{"formula": "c-indium sesquioxide", "case": "Ti dopant on an In site adjacent to an O interstitial, charge 0, spin 1/2, on the In site with 6 O at a mean 2.19 Å, about C1 symmetry, nucleus: O with 1 Ti at 2.10 Å, 3 In at 2.12 to 2.23 Å and 1 O at 2.40 Å, 2.4 Å from the atom with the most spin", "xc": "DD-PBE0 on HSE06 geometries", "remark": "this charge is never the stable one", "¹⁷O isotropic hyperfine coupling constant [MHz]": -10.3, "¹⁷O axial hyperfine parameter b with A∥ = a + 2b [MHz]": -5.62, "atomic spin population (Voronoi partitioning) [electrons]": 0.031}
{"formula": "α-cristobalite SiO2(101) surface with 4.9 single silanol groups per nm²", "case": "band of the antisymmetric Mo-Cl stretch of Cl bonded to Mo (the lower in wavenumber of 2 such; one mode per cell) at the reacting site before the step O-MoCl4* + H2O + H2O → O-MoCl3(OH)* + HCl + H2O (earlier: MoCl5 binds at O-H and loses Cl as HCl), 1.6 nm² cell", "xc": "rev-vdW-DF2", "average length of the stretching bonds [angstrom]": 2.298}
{"formula": "one Pd atom on free-standing monolayer 1H-WSe2 with O in place of one Se of the upper face", "xc": "rev-vdW-DF2 on r2SCAN+rVV10 geometries", "remark": "the same calculation in r2SCAN+rVV10 missed its lab check", "binding energy at the global-minimum site with respect to the free atom, positive if bound [eV]": 1.97, "transition-state energy for penetration relative to the free atom [eV]": 1.61, "energy at the most stable site relative to an adatom on the pristine sheet [eV]": -0.01, "energy at the through-sheet saddle point with respect to an adatom on the defect-free sheet [eV]": 3.57}
{"formula": "BOC(CH3)(CHC(CH3)(O)) adsorbed on the Ru (0001) facet", "xc": "rev-vdW-DF2", "remark": "some starts fell apart, so it may be short-lived", "net adsorbate charge (Bader partitioning of the electron density) [e]": -0.53, "ΔΦ_ads at an area of 1.02 nm² per adsorbate [eV]": -0.58, "top harmonic vibrational frequency of the adsorbed species [1/cm]": 3039}
{"formula": "Zr(NMe2)4 adsorbed on TiN(111), with a full layer of NH in the places of the next N", "case": "coverage 0.68 per nm², intact", "xc": "r2SCAN+rVV10", "remark": "an idealized termination", "Bader net charge on the adsorbed molecule or its fragments [e]": 0.03, "adsorption-induced work function change [eV]": 0.02}
{"formula": "gas-phase dissociative electron attachment e⁻ + Hf(MeCp)(NMe2)3 → Hf(NMe2)3 + MeCp⁻", "xc": "r2SCAN-D4//ωB97X-D3(BJ)", "remark": "not checked against measurements", "Eth (thermochemical, 0 K) [eV]": 2.53}
{"formula": "monoclinic (P21/c) ZrO2 with Yb on 12.5% of the cation sites and compensating vacancies on 3.12% of the O sites", "case": "stress-free, one quasi-random Zr28Yb4O62 cell", "xc": "r2SCAN+rVV10", "average AIM (Bader) charge of Yb [e]": 2.20, "average AIM (Bader) charge of Zr [e]": 2.67, "average AIM (Bader) charge of O [e]": -1.35}
{"formula": "one F atom replacing one O atom in amorphous In-Ga-Zn oxide (In:Ga:Zn atomic ratio 2:1:2)", "case": "at an O site originally bonded to Ga at 1.78 Å, Ga at 1.91 Å, In at 2.15 Å", "xc": "HSE06", "remark": "a learned potential made the glass; not checked against measurements; one site in one model", "charge-state transition level (+1/−1) under the CBM [eV]": -1.19}
{"formula": "amorphous MoO3 with 4.1 OH per nm² (a model of molybdenum's native oxide)", "case": "reaction O-H* + MoO2(acac)2 → O-MoO2(acac)* + Hacac (MoO2(acac)2 = bis(acetylacetonato)dioxomolybdenum), 1.46 nm² cell, gas at 10 Pa", "xc": "transition-state theory on r2SCAN+rVV10", "remark": "this method missed its lab check on sticking probabilities; a structure isn't fully relaxed; from a constrained structure, not a true saddle; one patch of a glass that a learned potential made; with estimated vibrations", "log10 of net reaction events per site per second at 150 °C, disregarding competing reactions": -11.6, "log10 of net reaction events per site per second at 250 °C, disregarding competing reactions": -7.3, "log10 of net reaction events per site per second at 350 °C, disregarding competing reactions": -6.0, "log10 of net reaction events per site per second at 450 °C, disregarding competing reactions": -5.7}
{"formula": "free-standing ZrO2 slab (parent phase: monoclinic P21/c, orientation: (010), cation layers: 6)", "case": "2×1 cell, bare", "xc": "one-shot HSE06 on r2SCAN+rVV10 orbitals and geometries", "remark": "not checked against measurements; the k-mesh can miss a band edge", "ionisation energy (mean of both faces) [eV]": 8.91, "EA (average of both surfaces) [eV]": 3.69, "calculated band-gap energy (counting any surface states) [eV]": 5.2}
{"formula": "HfO2 with an amorphous structure", "case": "one H2 molecule, at one cell's bottleneck, in a ring of 4 Hf and 4 O atoms, centred 1.28 Å from the nearest atom of the undisturbed glass, closest contact H to O 1.48 Å", "xc": "PBE0-D3(BJ) on r2SCAN+rVV10 geometries", "remark": "not checked against measurements; a learned potential made the glass; bonds of the glass change; for the intact gas, which may also react with the glass", "Ea for permeation (highest transition state on the easiest route through the glass vs. the free gas) [eV]": 2.35, "Ea for diffusion (highest transition state on the easiest route through the glass vs. the most stable site) [eV]": 2.04}
{"formula": "amorphous oxide of Ga and Zn in the atomic ratio 2:1", "case": "Zn atom (bonded to 4 O at 1.84 to 2.05 Å), defect-free, quenched sample 2", "xc": "r2SCAN with semicore states", "remark": "such values missed their lab check; a learned potential made the glass", "⁶⁷Zn quadrupole coupling constant (C_Q) [MHz]": 32.4}
{"formula": "rutile TiO2 supercell (8 formula units) with 1 B substituting for Ti and 1 F for O", "case": "lowest arrangement found, stress-free, space group P1, the ideal rutile cell's axes a ≤ b", "xc": "LDA", "remark": "not checked against measurements; the cell is polar, so this may be a frozen ferroelectric's response; undoped rutile TiO2 comes out much too soft; includes local shifts around the defects", "formal-charge ionic polarization [μC/cm2]": 28.6}
{"formula": "otherwise H-covered Ge(110)", "case": "band of the bend of GeH bonded to three Ge (4 modes per cell) at the reacting site before the step SiH3* → SiH* + H2(g) (at two bonded surface atoms (Ge-SiH3 and Ge-H)), 1.4 nm² cell", "xc": "rev-vdW-DF2", "remark": "not checked against measurements", "per-cell infrared absorption intensity for light polarized normal to the surface [km/mol]": 1.4}
{"formula": "the intermediate in the aqueous oxidation of the Si-Si bond of Si(OH)-Si across the dimer of a nine-atom cage cut from Si(100) and capped with H (a cluster model of silicon) by peracetic acid", "case": "3 further explicit waters, etchant at 1 mol/L, multistep oxidation; at this point: adduct", "xc": "B3LYP-D4/C-PCM", "silicon–silicon separation along the bond to the leaving group [angstrom]": 2.385}
{"formula": "isolated neutral Cr–Tl atom pair", "case": "lowest electronic state found, spin-unrestricted", "xc": "scalar-relativistic r2SCAN", "excess of α over β electrons at an interatomic distance of 1.3 Å": 7, "excess of α over β electrons at an interatomic distance of 2.4 Å": 5, "excess of α over β electrons at an interatomic distance of 2.6 Å": 5}